Computed values

* O vacancy near the interface of SiO2 on the polar faces of GaN, 6.1 Å into the amorphous SiO2 from interface 1, the Ga face, (0001), of GaN against SiO2, total charge 0, reaction: Si-Si + a free H atom → Si• + H-Si, or a bridge of H: r2SCAN (remark: one path at one site in one model; a doubtful saddle; no saddle lies above both ends; not checked against measurements) saddle-point energy relative to the neutral site and a free H atom -0.09 eV